Computed values

compound; symmetry; method; E_f [eV atom⁻¹]
ordered Ge₀.₇₅Sn₀.₂₅; #31; RPBE; 0.04